With r²SCAN+rVV10, we obtain for α-cesium chloride (300 K) a cubic force at classical thermal amplitudes (% of harmonic) of 27, a percentage of the inverse lifetime of heat-carrying phonons due to four-phonon collisions of 22 and a percentage contribution of tunneling to thermal conductivity of 3.
Calculations on EuTl2 in P63/mmc with r²SCAN yield a linear strain along a (%) per 1% increase in volume of 0.23 and a Δc/c (%) per 1% ΔV/V of 0.55.